Relaxed structures from a DFT study of interstitial O near the interface of amorphous ZrO2 on amorphous Al2O3

They can include metastable forms and reference structures, such as a clean host or a free molecule. Learned potentials proposed many of the starting structures, and made any amorphous part.

A periodic cell (Al52O159Zr40, charge -2), relaxed in HSE06:
251
Lattice="11 0 0 0 11 0 0 0 23.5601" pbc="T T T"
O 0.741 4.483 0.112
Zr 0.002 6.487 0.227
Zr 1.165 9.464 0.242
Zr 4.66 2.189 0.395
O 2.369 0.116 0.491
O 9.624 3.017 0.536
O 3.886 5.366 0.512
O 6.909 7.178 0.476
Zr 8.121 1.721 0.767
O 8.754 10.799 0.916
Zr 7.902 8.851 1.032
O 9.732 7.95 1.09
Zr 4.429 9.989 1.084
O 1.263 7.677 1.403
O 7.405 4.935 1.528
O 4.317 7.733 1.487
O 0.913 1.911 1.608
O 6.265 9.841 1.797
Zr 5.414 5.745 1.949
O 4.293 0.988 1.967
O 4.995 3.586 1.99
O 10.176 5.548 1.995
Zr 0.019 3.723 2.21
O 0.561 10.008 2.159
O 6.929 1.468 2.416
Zr 2.034 0.579 2.743
O 3.172 9.781 2.713
Zr 10.668 8.289 2.893
O 1.643 4.329 3.079
O 8.463 9.038 3.095
Zr 8.361 5.304 3.287
O 6.745 6.676 3.326
O 3.954 6.051 3.432
Zr 3.041 7.863 3.41
Zr 5.185 2.274 3.521
Zr 7.297 10.725 3.605
O 9.546 3.592 3.666
O 1.201 7.269 3.932
O 9.061 0.783 4.005
O 3.279 1.554 4.088
O 6.955 3.851 4.118
O 9.474 6.881 4.117
O 0.965 0.753 4.439
O 5.97 9.383 4.453
Zr 2.745 4.785 4.66
O 4.466 3.728 4.759
O 10.777 9.103 4.802
O 6.465 1.229 4.873
Zr 7.636 7.935 4.878
Zr 8.287 2.439 4.953
O 3.456 8.251 5.315
Zr 10.328 10.925 5.439
O 1.689 3.33 5.639
O 7.536 5.871 5.619
O 8.212 10.004 5.55
Zr 10.965 7.19 5.782
Zr 2.395 1.39 6.001
Zr 5.936 4.556 5.996
O 1.61 5.854 6.034
O 9.869 1.906 6.243
Zr 4.876 9.407 6.218
O 4.216 0.393 6.302
O 4.16 5.745 6.461
O 9.093 7.836 6.493
O 7.217 3.027 6.586
O 6.554 8.217 6.644
O 1.321 10.877 6.75
O 10.15 5.5 6.753
O 4.759 3.235 7.302
Zr 0.726 4.157 7.278
O 1.027 8.05 7.346
Zr 5.824 1.448 7.503
Zr 2.912 6.872 7.501
O 9.956 10.385 7.486
Zr 8.303 6.192 7.568
Zr 7.94 9.607 7.594
O 7.774 0.739 7.724
O 1.779 2.351 7.884
O 5.875 10.282 7.931
O 6.498 5.272 7.958
O 3.781 8.678 7.986
Zr 9.54 1.52 8.268
Zr 0.794 9.839 8.385
O 10.282 3.446 8.491
O 1.679 5.461 8.518
O 8.288 7.891 8.768
O 4.056 0.961 8.915
Zr 5.088 4.246 9.033
O 6.171 2.457 9.263
O 0.109 0.726 9.399
O 9.003 5.576 9.432
O 4.144 6.096 9.47
Zr 4.39 10.028 9.543
Zr 2.323 1.726 9.75
O 2.252 10.368 9.768
O 3.249 3.645 9.857
O 8.76 10.217 9.956
O 8.906 2.146 10.105
O 0.138 8.74 10.072
Zr 9.586 7.46 10.244
O 5.845 8.544 10.237
Zr 9.675 3.968 10.546
Zr 2.179 5.324 10.516
O 2.31 7.39 10.455
O 5.865 0.019 10.713
O 0.813 3.747 10.725
O 5.662 4.095 11.076
Zr 4.528 7.289 11.111
Zr 5.647 1.948 11.156
O 10.728 6.058 11.23
Zr 7.349 9.767 11.25
Zr 10.105 0.634 11.259
O 3.747 1.601 11.464
O 3.713 9.139 11.467
O 1.328 1.354 11.65
Zr 1.63 8.953 11.601
O 8.492 7.966 11.748
O 8.337 4.458 12.119
O 8.252 0.396 12.184
O 3.296 5.87 12.232
O 6.233 6.577 12.229
O 10.175 2.424 12.289
Al 6.62 4.846 12.282
Al 0.827 3.034 12.374
O 10.897 10.128 12.394
Al 2.728 1.179 12.87
O 6.459 2.15 12.993
Al 10.835 6.226 12.987
O 1.184 7.423 13.09
Al 7.53 7.417 13.199
O 6.928 9.155 13.237
O 0.595 4.654 13.293
O 2.115 10.426 13.389
O 2.197 2.832 13.52
Al 8.138 1.325 13.684
O 9.137 6.32 13.745
O 4.211 0.64 13.845
Al 2.793 6.571 13.823
O 6.687 4.634 14.05
O 3.595 8.179 14.133
Al 0.284 10.635 14.108
Al 8.471 4.568 14.156
Al 5.568 1.561 14.409
Al 3.578 10.002 14.434
O 9.578 0.45 14.476
O 8.738 2.828 14.49
O 4.424 5.872 14.673
O 6.934 0.526 14.823
Al 1.508 4.027 14.834
O 6.789 7.31 14.945
Al 6.857 9.758 14.893
O 0.842 1.186 15.01
Al 10.237 2.109 15.242
Al 4.93 7.546 15.197
Al 5.454 4.632 15.302
O 1.97 5.775 15.253
O 10.963 9.552 15.44
O 5.178 9.493 15.472
O 5.223 2.848 15.576
O 10.856 3.815 15.594
O 8.269 9.192 15.809
O 8.446 5.173 15.997
O 3.027 10.753 15.959
Al 8.22 7.351 16.1
Al 2.155 1.294 16.207
O 2.381 3.13 16.153
Al 9.436 10.533 16.343
O 9.963 7.07 16.453
Al 10.228 5.168 16.663
O 9.864 1.335 16.764
O 4.317 7.356 16.847
Al 0.027 8.448 16.78
Al 2.218 6.222 16.994
O 5.856 4.883 17.065
Al 4.322 10.281 17.175
Al 5.504 2.394 17.333
O 1.612 7.888 17.388
O 5.235 0.731 17.455
Al 7.63 4.654 17.524
O 7.25 2.841 17.58
O 0.685 5.516 17.598
O 7.99 0.028 17.691
O 7.349 7.142 17.663
Al 8.547 1.668 17.803
O 10.308 9.754 17.802
O 2.395 1.501 17.924
Al 2.495 3.338 17.951
O 3.151 5.14 18.042
Al 5.61 7.61 17.985
O 9.559 4.354 18.152
O 5.536 9.334 18.182
O 2.962 10.041 18.414
O 4.354 3.133 18.545
Al 4.847 4.951 18.599
Al 6.907 10.248 18.799
Al 2.093 8.647 18.908
O 1.134 3.54 19.143
Al 0.112 5.044 19.273
O 7.597 5.126 19.26
O 5.259 6.559 19.32
Al 2.618 0.489 19.44
O 9.186 2.015 19.37
Al 8.032 6.955 19.415
Al 10.601 10.368 19.459
O 7.704 8.857 19.596
O 9.752 6.812 19.681
O 0.808 0.596 19.766
Al 8.781 3.809 19.78
O 0.615 8.957 19.841
O 6.666 0.396 20.21
O 2.985 7.908 20.213
O 1.083 6.2 20.294
O 2.688 1.994 20.446
Al 0.918 2.283 20.373
O 5.265 4.404 20.394
Al 3.907 3.205 20.587
Al 8.242 1.22 20.678
Al 10.979 7.543 20.666
O 9.403 10.733 20.682
O 10.215 4.183 20.762
O 3.685 10.635 20.772
O 7.713 2.979 20.917
Al 5.75 6.042 21.074
Al 2.667 6.302 21.073
O 7.244 6.989 21.085
Al 7.238 8.721 21.288
Al 3.954 8.891 21.348
Al 5.252 0.258 21.406
O 2.95 4.529 21.385
O 5.004 2.196 21.589
O 5.645 9.363 21.573
Al 6.339 3.418 21.799
O 4.378 6.927 21.882
O 0.443 2.394 22.098
O 8.371 1.083 22.419
O 0.083 8.046 22.374
O 6.431 5.041 22.454
Al 10.336 3.818 22.582
O 8.305 9.203 22.563
Al 9.373 10.641 22.555
O 2.044 6.394 22.799
O 9.376 5.458 22.924
O 0.085 10.925 22.987
O 3.192 8.873 23.055
O 5.106 0.284 23.206
Al 2.518 4.537 23.161
Al 1.288 1.499 23.442
O 2.798 2.761 23.433
O 6.564 2.694 23.462
Al 7.703 5.692 23.476
Al 3.567 7.074 23.535

A periodic cell (Al52O158Zr40), relaxed in r2SCAN:
250
Lattice="11 0 0 0 11 0 0 0 23.5601" pbc="T T T"
O 0.715 4.506 0.099
Zr 0.029 6.54 0.167
Zr 1.115 9.467 0.316
Zr 4.609 2.236 0.432
O 2.315 0.143 0.495
O 9.601 3.083 0.502
O 3.853 5.348 0.482
O 6.989 7.171 0.545
Zr 8.097 1.792 0.79
O 9.917 8.187 0.984
Zr 7.95 8.863 1.001
Zr 4.424 9.992 1.017
O 1.386 7.614 1.449
O 4.328 7.719 1.427
O 8.511 10.915 1.383
O 0.834 1.917 1.621
O 7.449 4.916 1.592
O 6.235 9.76 1.751
Zr 5.398 5.731 1.914
O 4.317 1.018 1.988
O 4.989 3.628 2.043
Zr 10.983 3.777 2.144
O 10.202 5.769 2.086
O 0.587 9.932 2.253
O 6.94 1.612 2.57
O 3.185 9.803 2.631
Zr 2.014 0.579 2.741
Zr 10.633 8.116 2.929
O 1.652 4.285 2.982
O 8.481 8.934 3.076
Zr 2.967 7.853 3.224
Zr 8.329 5.319 3.395
O 3.946 6.079 3.375
O 6.678 6.657 3.377
Zr 7.405 10.758 3.361
Zr 5.171 2.331 3.619
O 9.522 3.561 3.608
O 1.222 6.987 3.955
O 3.265 1.58 4.096
O 6.972 3.92 4.233
O 9 0.649 4.27
O 9.449 6.949 4.334
O 0.959 0.713 4.459
O 6.114 9.594 4.478
Zr 2.682 4.865 4.557
O 4.424 3.858 4.753
O 0.007 9.011 4.811
Zr 7.502 7.93 4.881
Zr 8.339 2.475 5.053
O 3.453 8.385 5.083
O 6.447 1.485 5.173
Zr 10.396 10.783 5.548
O 1.703 3.348 5.58
O 7.573 5.978 5.734
O 8.596 9.469 5.748
Zr 0.159 7.132 5.79
Zr 2.335 1.384 5.966
Zr 5.872 4.738 6.025
O 1.742 5.84 6.145
Zr 4.792 9.413 6.146
O 4.175 0.384 6.273
O 10.073 1.938 6.277
O 10.253 5.411 6.466
O 4.266 5.929 6.52
O 6.469 8.262 6.631
O 7.799 3.482 6.732
O 1.333 10.821 6.77
O 4.909 3.226 7.215
Zr 0.747 4.116 7.226
Zr 5.782 1.349 7.438
O 1.049 8.009 7.412
O 7.808 0.738 7.574
Zr 8.498 5.314 7.615
O 9.971 10.412 7.601
Zr 2.93 6.844 7.728
Zr 7.879 9.498 7.671
O 1.686 2.352 7.879
O 6.453 5.256 8.031
O 8.927 7.508 7.959
O 3.728 8.725 7.959
O 5.856 10.286 7.952
Zr 9.522 1.593 8.219
O 10.028 3.716 8.418
Zr 0.798 9.815 8.439
O 1.588 5.401 8.563
O 4.015 0.953 8.857
Zr 5.101 4.169 9.054
O 6.2 2.37 9.238
O 0.082 0.77 9.43
O 4.131 6.04 9.442
Zr 4.362 10.009 9.544
O 8.645 5.54 9.659
O 8.503 9.519 9.666
Zr 2.313 1.741 9.753
O 3.204 3.64 9.847
O 2.232 10.382 9.831
Zr 9.459 7.496 9.989
O 8.965 2.143 10.137
O 0.082 8.752 10.097
O 5.856 8.469 10.169
O 2.294 7.389 10.286
Zr 2.076 5.333 10.55
Zr 9.616 4.029 10.645
O 0.746 3.689 10.69
O 5.866 10.947 10.709
O 5.665 4.033 11.087
O 10.698 6.079 11.106
Zr 4.551 7.226 11.09
Zr 5.696 1.883 11.156
Zr 10.246 0.766 11.333
Zr 7.312 9.658 11.279
O 3.772 1.575 11.435
O 3.726 9.069 11.455
Zr 1.61 8.938 11.59
O 1.355 1.389 11.682
O 8.445 7.857 11.659
O 8.32 0.327 12.074
O 8.323 4.388 12.215
O 3.274 5.895 12.205
O 6.22 6.517 12.242
Al 6.591 4.787 12.325
O 10.221 2.455 12.429
Al 0.879 3.08 12.386
O 10.937 10.153 12.371
Al 2.777 1.187 12.878
Al 10.793 6.261 12.888
O 6.525 2.098 12.986
O 1.17 7.431 13.016
O 0.667 4.728 13.193
Al 7.563 7.34 13.178
O 6.943 9.086 13.228
O 2.152 10.431 13.375
O 2.255 2.869 13.515
Al 8.163 1.257 13.649
O 9.131 6.302 13.715
O 4.271 0.621 13.803
Al 2.785 6.574 13.807
O 6.663 4.577 14.088
O 3.593 8.166 14.132
Al 0.334 10.624 14.102
Al 8.456 4.512 14.205
O 9.606 0.418 14.448
Al 5.617 1.53 14.414
Al 3.609 9.995 14.425
O 8.698 2.765 14.528
O 4.413 5.831 14.657
O 6.961 0.454 14.793
Al 1.532 4.07 14.817
O 6.79 7.288 14.943
Al 6.865 9.688 14.896
O 0.872 1.193 14.983
Al 10.251 2.104 15.21
O 1.968 5.808 15.235
Al 4.928 7.504 15.188
Al 5.423 4.585 15.331
O 0.013 9.508 15.386
O 10.846 3.844 15.495
O 5.184 9.464 15.475
O 5.225 2.779 15.616
O 8.293 9.167 15.8
O 3.092 10.812 15.939
O 8.45 5.169 15.99
O 2.377 3.167 16.146
Al 8.228 7.331 16.099
Al 2.175 1.325 16.195
Al 9.432 10.531 16.326
O 9.979 7.052 16.432
Al 10.255 5.178 16.633
Al 0.056 8.424 16.733
O 9.911 1.342 16.754
O 4.286 7.304 16.838
Al 2.291 6.24 16.983
O 5.86 4.879 17.073
Al 4.334 10.286 17.183
Al 5.537 2.358 17.381
O 1.634 7.886 17.37
Al 7.644 4.666 17.529
O 0.736 5.491 17.549
O 5.336 0.676 17.587
O 7.272 2.848 17.584
O 8.024 0.044 17.673
O 7.345 7.136 17.658
O 10.33 9.741 17.739
Al 8.589 1.688 17.795
O 2.459 1.526 17.91
Al 2.506 3.365 17.945
Al 5.594 7.588 17.974
O 9.581 4.385 18.143
O 3.182 5.135 18.065
O 5.514 9.302 18.171
O 2.96 10.062 18.386
O 4.392 3.126 18.584
Al 4.883 4.944 18.624
Al 6.845 10.325 18.748
Al 2.114 8.655 18.881
O 1.139 3.531 19.13
Al 0.141 5.041 19.224
O 7.601 5.138 19.274
O 5.272 6.559 19.333
Al 2.643 0.503 19.428
O 9.157 2.071 19.386
Al 8.018 7.007 19.412
Al 10.638 10.383 19.357
O 9.737 6.883 19.645
O 7.654 8.918 19.586
O 0.821 0.616 19.72
Al 8.79 3.853 19.802
O 0.64 8.992 19.806
O 6.674 0.437 20.233
O 1.099 6.226 20.22
O 3.012 7.922 20.185
Al 0.934 2.284 20.365
O 5.306 4.415 20.435
O 2.696 1.993 20.464
Al 3.927 3.204 20.572
Al 10.997 7.567 20.603
O 9.419 10.775 20.557
Al 8.23 1.274 20.71
O 10.236 4.259 20.75
O 3.708 10.647 20.749
Al 2.678 6.307 21.015
O 7.796 3.034 21.056
Al 5.767 6.072 21.099
O 7.254 7.034 21.103
O 2.947 4.53 21.348
Al 7.226 8.774 21.282
Al 3.951 8.91 21.345
Al 5.25 0.3 21.417
O 5.02 2.219 21.591
O 5.64 9.392 21.655
Al 6.333 3.46 21.823
O 4.378 6.941 21.88
O 0.401 2.394 22.078
O 0.101 8.077 22.312
Al 9.481 10.611 22.304
O 8.415 0.997 22.48
Al 10.323 3.851 22.538
O 6.431 5.079 22.515
O 8.339 9.284 22.558
O 2.022 6.393 22.742
O 9.392 5.504 22.943
O 3.146 8.883 23.039
O 0.021 10.941 23.045
Al 2.492 4.54 23.121
O 5.093 0.35 23.213
Al 1.246 1.523 23.449
O 2.736 2.768 23.433
O 6.537 2.723 23.499
Al 7.732 5.67 23.532
Al 3.532 7.075 23.504

A periodic cell (Al104O317Zr80, charge +2, net moment 2 μB), relaxed in HSE06:
501
Lattice="11 11 0 -11 11 0 0 0 23.5601" pbc="T T T"
O 0.699 4.501 0.125
Al 3.32 18.111 0.065
Zr 0.021 6.536 0.202
O 0.706 15.495 0.153
Zr 0.026 17.54 0.174
Zr 1.102 9.455 0.376
Zr -6.395 13.222 0.431
Zr 4.623 13.221 0.425
Zr 1.09 20.444 0.373
O -1.407 3.066 0.51
O 3.832 5.36 0.537
O -3.961 7.211 0.492
O 7.06 7.24 0.521
O 2.296 11.128 0.546
O -1.403 14.075 0.519
O -8.718 11.128 0.568
O 3.755 16.394 0.554
Zr -2.903 12.809 0.801
Zr 8.104 12.758 0.796
O -1.026 8.208 1.046
Zr -3.006 8.847 1.028
Zr -6.56 9.967 1.039
Zr 8.013 8.901 1.054
Zr 4.461 9.983 1.061
O -0.957 19.235 1.056
O 1.6 18.552 1.312
O -6.653 7.747 1.44
O -2.486 10.94 1.393
O 8.551 10.908 1.404
O 1.411 7.6 1.47
O 4.348 7.712 1.467
O -3.588 15.972 1.537
O -3.584 4.976 1.598
O 0.86 12.929 1.649
O 0.823 1.907 1.658
O -4.731 9.763 1.73
O 6.279 9.777 1.772
Zr 5.361 5.728 1.949
Zr -5.638 5.758 1.894
O -6.674 12.036 1.998
O 4.315 12.023 1.982
O 4.989 14.628 2.011
Zr -0.059 3.762 2.126
O -0.808 5.775 2.104
O -6.009 14.637 2.057
O -0.789 16.804 2.106
Zr 0.036 14.767 2.159
O 0.643 9.907 2.322
O 0.69 20.819 2.364
O 6.931 12.578 2.548
O -4.064 12.635 2.629
O -7.734 9.832 2.682
O 3.234 9.809 2.678
Zr -8.956 11.57 2.745
Zr 2.047 11.569 2.747
O 1.591 4.275 3.017
Zr -0.31 8.076 3.004
O 8.487 8.909 3.116
O -2.498 8.956 3.09
O 1.619 15.298 3.104
Zr -0.387 19.088 3.051
Zr 2.969 18.89 3.241
Zr 2.984 7.884 3.294
Zr -3.554 10.762 3.305
Zr -2.62 16.334 3.255
Zr -2.684 5.356 3.387
O 3.928 6.1 3.413
O -4.312 6.712 3.367
Zr 7.416 10.764 3.442
O 3.943 17.108 3.377
O -1.502 14.556 3.536
O -4.303 17.618 3.462
O -1.513 3.576 3.558
Zr -5.869 13.345 3.615
Zr 5.193 13.341 3.585
O 1.265 7.008 4.01
O 1.216 18.098 3.952
O 3.309 12.532 4.111
O -7.751 12.617 4.091
O 9.072 11.708 4.159
O 6.974 14.927 4.196
O -3.934 15.035 4.249
O -1.55 6.981 4.35
O -2.051 11.719 4.3
O 0.954 11.755 4.444
O -1.635 17.908 4.407
Zr 2.595 4.918 4.527
O 6.08 9.551 4.473
O -4.843 9.706 4.491
O -10.02 11.7 4.461
Zr 2.745 15.911 4.6
O -6.571 14.943 4.71
O 4.47 14.867 4.725
Zr 7.485 7.93 4.909
Zr -3.462 7.966 4.868
O 0 8.994 4.893
Zr 8.352 13.485 4.99
O -0.102 19.963 4.955
O -7.47 8.403 5.096
O 6.513 12.418 5.088
Zr -2.656 13.528 5.058
O 3.509 8.381 5.159
O -4.626 12.742 5.31
Zr -0.59 10.815 5.526
Zr 10.383 10.838 5.514
O 1.812 3.384 5.657
O -3.392 6.003 5.676
O -2.38 9.544 5.72
O 8.493 9.674 5.65
O 1.878 14.361 5.664
Zr 2.347 12.374 5.945
Zr -5.113 15.679 5.945
Zr 0.07 7.167 5.994
Zr -8.687 12.384 5.96
Zr 5.943 15.742 5.979
O -3.571 17.091 6.045
Zr 0.098 18.16 5.986
Zr -6.179 9.49 6.122
O 1.772 16.906 6.148
O -0.979 1.893 6.244
O 1.794 5.913 6.196
Zr 4.806 9.48 6.174
O -0.602 16.139 6.225
O -0.646 5.227 6.289
O -6.851 11.455 6.267
O -1.006 12.985 6.27
O 4.153 11.437 6.364
O 4.306 16.916 6.486
O -3.19 3.52 6.642
O -4.461 8.364 6.625
O 6.53 8.417 6.675
O 1.27 10.863 6.743
O 4.435 5.941 6.761
O -9.721 10.863 6.78
O -3.314 14.647 6.788
O 4.979 14.299 7.215
Zr 0.834 4.164 7.268
O -6.058 14.39 7.286
Zr 0.913 15.112 7.271
O 1.167 8.111 7.436
Zr -2.187 16.287 7.407
O 1.236 19.098 7.394
Zr -2.383 5.293 7.511
Zr 5.758 12.447 7.539
Zr -5.248 12.46 7.467
Zr -3.166 9.75 7.567
Zr 7.835 9.798 7.573
O -1.055 10.521 7.603
O 9.933 10.472 7.598
O -3.212 11.875 7.627
O -1.402 18.275 7.605
Zr 2.971 6.913 7.733
O -1.527 7.294 7.678
O 7.806 11.873 7.668
Zr 3.019 17.899 7.658
O 1.597 2.323 7.913
O -7.151 8.752 7.941
O -5.157 10.405 7.891
O 1.679 13.293 7.921
O -4.438 5.318 7.958
O 3.818 8.761 8.002
O 5.847 10.392 7.976
Zr -1.372 1.635 8.233
Zr -1.396 12.629 8.25
O -0.93 3.741 8.374
O -0.833 14.726 8.396
Zr 0.755 20.825 8.427
Zr 0.778 9.901 8.458
O 1.672 16.487 8.543
O -4.557 16.733 8.521
O 1.635 5.481 8.598
O 6.526 6.913 8.688
O -7.027 12.004 8.847
O 4.126 12.077 9.02
Zr 5.227 15.298 9.028
O 6.265 13.483 9.248
Zr -6.222 15.144 9.191
O -4.91 13.479 9.28
O 8.354 9.202 9.445
O -2.293 16.566 9.438
O 0.069 0.738 9.513
O -2.613 9.276 9.456
Zr -6.645 10.05 9.521
O 0.034 11.776 9.538
O 4.187 17.103 9.46
O -2.307 5.591 9.56
O 4.08 6.075 9.575
Zr 4.344 10.08 9.586
O 3.336 14.653 9.735
O -8.782 10.394 9.767
O 2.237 10.508 9.762
Zr -8.776 12.644 9.763
Zr 2.283 12.814 9.835
O 3.08 3.604 9.888
Zr -1.492 7.478 9.871
Zr -1.487 18.435 9.908
O 0.072 8.781 10.041
O 0.094 19.686 10.031
O -1.987 2.181 10.104
O -2.039 13.213 10.085
O -5.2 8.527 10.184
O 5.726 8.547 10.275
O 2.268 7.481 10.363
O 2.355 18.401 10.362
Zr 2.276 16.311 10.482
Zr -1.393 4.046 10.627
Zr 1.951 5.472 10.611
O -5.102 10.975 10.608
Zr -1.382 15.081 10.614
O 0.726 3.783 10.657
O 5.867 10.985 10.742
O 0.955 14.725 10.65
O -0.252 6.145 11.086
Zr -6.495 7.327 11.14
Zr 5.563 12.931 11.075
O -5.51 15.021 11.141
O 5.642 15.084 11.072
O -0.39 17.053 11.11
Zr 4.409 7.335 11.217
Zr -3.678 9.626 11.18
Zr 7.314 9.623 11.193
Zr -5.349 12.863 11.167
O -7.299 9.175 11.447
O -7.271 12.512 11.422
Zr -0.783 0.858 11.47
O 3.628 9.204 11.491
Zr -0.805 11.898 11.469
O 3.664 12.652 11.503
O -2.512 7.868 11.569
Zr 1.531 9.011 11.63
O -2.547 18.828 11.566
Zr 1.598 19.942 11.587
O 1.312 1.461 11.731
O 1.276 12.444 11.787
O 8.271 11.321 11.905
O -2.776 11.38 11.919
O -2.798 15.474 12.047
O -2.717 4.487 12.153
O 3.205 5.926 12.241
O -4.792 6.591 12.214
O 6.15 6.568 12.206
O -0.803 13.793 12.22
O 3.303 16.894 12.217
O -0.816 2.716 12.288
Al -4.442 4.859 12.29
O -0.073 10.142 12.31
Al -4.507 15.831 12.28
O -0.015 21.115 12.275
Al 0.883 3.187 12.358
Al 0.908 14.205 12.381
Al -0.22 6.319 12.884
Al -8.246 12.227 12.908
O 6.462 13.086 12.889
Al -0.204 17.276 12.873
Al 2.716 12.233 12.961
O -4.527 13.117 12.981
O 1.155 18.457 13.012
Al -3.404 7.373 13.11
O 1.13 7.505 13.052
O -3.986 9.125 13.149
O 7.003 9.094 13.148
Al -3.438 18.336 13.102
O 0.709 4.819 13.183
O 0.704 15.796 13.237
O -8.873 10.474 13.391
O 2.091 10.475 13.432
O 2.214 2.903 13.531
Al 8.113 12.335 13.487
Al -2.888 12.353 13.528
O 2.207 13.9 13.581
O -1.874 6.34 13.685
O -1.888 17.294 13.667
O -6.753 11.663 13.844
O 4.226 11.653 13.845
O 9.823 11.736 13.838
O -1.164 11.8 13.832
Al 2.78 17.568 13.819
Al 2.745 6.593 13.854
O -4.363 4.633 14.043
O -4.37 15.652 14.038
Al -2.578 4.558 14.145
O -7.42 8.182 14.106
O 3.576 8.189 14.107
Al -10.672 10.674 14.057
Al 0.303 10.701 14.084
Al -2.594 15.582 14.154
O -2.363 2.817 14.438
Al -7.411 10.016 14.427
Al 3.585 10.021 14.441
Al 5.627 12.533 14.38
O -2.34 13.854 14.43
Al -5.372 12.525 14.455
O 4.383 5.881 14.667
O -3.955 11.458 14.722
O 7.028 11.459 14.681
O 4.404 16.874 14.671
Al 1.521 4.069 14.842
Al -4.135 9.681 14.835
Al 6.864 9.689 14.82
O 6.79 7.329 14.894
O -4.204 7.355 14.895
Al 1.522 15.078 14.871
O 0.849 1.194 15.068
Al -0.789 2.115 15.07
O 0.84 12.197 15.113
Al -0.783 13.141 15.104
Al -6.075 7.545 15.183
Al 4.924 7.551 15.182
O 1.934 5.817 15.27
Al -5.587 15.641 15.306
Al 5.417 15.617 15.304
O 1.966 16.819 15.265
O -5.815 9.499 15.412
O 5.19 9.495 15.408
O -0.213 9.655 15.408
O -0.184 20.636 15.389
O -0.187 3.842 15.462
O 5.233 13.82 15.543
O -0.176 14.838 15.509
O -5.774 13.854 15.556
O 8.226 9.179 15.825
O -2.78 9.184 15.853
O -2.578 5.211 15.964
O -7.965 10.761 15.95
O 3.048 10.77 15.971
O -2.582 16.216 15.975
Al -2.802 7.319 16.095
Al -2.797 18.316 16.084
O 2.366 3.17 16.171
Al -8.828 12.311 16.225
Al 2.179 12.319 16.247
O 2.381 14.173 16.192
O -1.029 7.085 16.389
O -1.024 18.082 16.375
Al 9.32 10.419 16.534
O -1.412 12.23 16.488
O 9.62 12.218 16.483
Al -0.781 5.181 16.614
Al -1.697 10.429 16.56
Al -0.777 16.19 16.624
Al 0.036 8.467 16.695
Al 0.054 19.456 16.681
O -6.66 7.381 16.847
O 4.337 7.381 16.841
Al 2.205 6.234 17.01
Al 2.23 17.235 17.006
O -5.164 15.9 17.065
O 5.841 15.878 17.06
Al -6.664 10.304 17.166
Al 4.33 10.304 17.194
Al -5.522 13.434 17.321
Al 5.486 13.415 17.319
O 1.619 18.912 17.343
O 1.605 7.913 17.356
O 5.268 11.743 17.441
O -5.742 11.761 17.351
Al -3.371 4.651 17.504
O 7.231 13.844 17.532
Al -3.379 15.679 17.522
O 0.672 5.503 17.569
O -3.778 13.865 17.551
O 0.687 16.504 17.559
O -3.648 7.146 17.678
Al 8.495 12.653 17.736
O -3.638 18.142 17.672
O -0.66 9.71 17.826
O -2.991 10.984 17.829
O 8.015 10.973 17.8
Al -2.521 12.666 17.754
O -0.653 20.698 17.807
O -8.568 12.523 17.936
Al 2.498 3.364 17.965
Al -5.385 7.634 18.004
Al 5.622 7.624 17.989
O 2.445 12.525 17.954
Al 2.511 14.371 17.981
O -1.458 4.351 18.1
O 3.15 5.174 18.069
O -1.456 15.377 18.118
O 3.167 16.173 18.08
O 5.54 9.349 18.189
O -5.454 9.366 18.189
O -8.024 10.062 18.401
O 2.966 10.054 18.421
Al 4.854 4.98 18.617
O -6.642 14.16 18.566
O 4.377 14.159 18.58
Al 4.879 15.977 18.626
Al 2.108 8.646 18.899
Al -4.1 10.215 18.912
Al 6.889 10.23 18.886
Al 2.125 19.65 18.879
O 1.131 3.543 19.145
O 1.129 14.54 19.145
Al 0.104 5.044 19.247
Al 0.112 16.047 19.237
O -1.896 2.035 19.316
O -3.415 5.099 19.251
O 5.292 6.582 19.344
O -1.895 13.049 19.326
O -3.414 16.12 19.274
O -5.705 6.58 19.357
Al -0.338 10.369 19.44
Al -8.357 11.495 19.447
Al -0.332 21.364 19.419
Al -3.005 6.925 19.459
Al 2.646 11.495 19.46
Al -2.985 17.952 19.454
O -1.272 6.809 19.681
O -3.343 8.819 19.699
O 7.655 8.831 19.681
O -1.26 17.828 19.672
Al -2.227 3.808 19.764
O -10.178 11.62 19.753
O 0.825 11.618 19.768
Al -2.225 14.824 19.779
O 0.661 19.972 19.838
O 0.641 8.963 19.854
O 1.089 6.203 20.248
O 3 7.908 20.209
O 1.106 17.214 20.203
O 3.019 18.906 20.179
O -4.34 11.405 20.279
O 6.669 11.402 20.271
Al 0.951 2.298 20.388
Al 0.958 13.301 20.393
O -5.719 15.422 20.423
O 5.306 15.422 20.445
O -8.293 12.995 20.466
O 2.712 12.995 20.474
Al -0.019 7.533 20.635
O -1.59 10.778 20.587
O 9.419 10.764 20.57
Al -7.08 14.216 20.591
Al 3.941 14.206 20.582
Al 0.005 18.54 20.615
O -0.79 4.202 20.737
Al -2.776 12.266 20.71
Al 8.23 12.256 20.703
O -7.299 10.624 20.772
O 3.705 10.63 20.783
O -0.785 15.212 20.752
O -3.224 14.014 21.034
O 7.789 14.009 21.036
Al 2.675 17.295 21.022
Al 5.73 6.059 21.115
Al 2.66 6.302 21.056
Al -5.304 6.062 21.168
O -3.759 6.942 21.175
O -3.736 17.961 21.175
O 2.943 4.526 21.39
Al -3.792 8.677 21.396
Al 7.224 8.698 21.384
Al -7.072 8.871 21.385
Al 3.937 8.892 21.383
Al -5.771 11.271 21.444
Al 5.245 11.274 21.445
O 2.959 15.517 21.363
O -5.991 13.221 21.609
O 5.024 13.209 21.604
O -5.374 9.355 21.691
O 5.636 9.357 21.676
Al -4.67 14.443 21.831
Al 6.343 14.441 21.834
O -6.695 6.939 21.94
O 4.352 6.933 21.915
O 0.414 2.392 22.102
O 0.421 13.396 22.107
O 0.072 8.035 22.343
Al -1.527 10.626 22.339
Al 9.488 10.609 22.318
O 0.065 19.05 22.325
Al -0.687 3.842 22.544
O -2.578 12.02 22.495
O 8.426 11.993 22.481
O -4.618 16.057 22.529
O -4.638 5.044 22.579
O -2.653 9.286 22.596
O 8.363 9.276 22.597
Al -0.681 14.841 22.56
O 1.944 17.34 22.693
O 2.005 6.381 22.777
O -1.61 5.485 22.956
O -1.603 16.5 22.955
O -7.907 8.905 23.061
O 3.141 8.881 23.087
O 0.019 10.919 23.079
Al 2.481 15.534 23.129
O 0.022 21.925 23.076
Al 2.482 4.536 23.158
O -5.95 11.341 23.228
O 5.076 11.325 23.23
O 2.752 13.763 23.448
Al 1.229 1.511 23.487
O 2.736 2.763 23.473
Al -3.283 5.673 23.515
Al 1.258 12.521 23.477
O -4.468 13.7 23.512
O 6.554 13.678 23.499
Al -3.292 16.726 23.463
Al 3.499 7.083 23.555
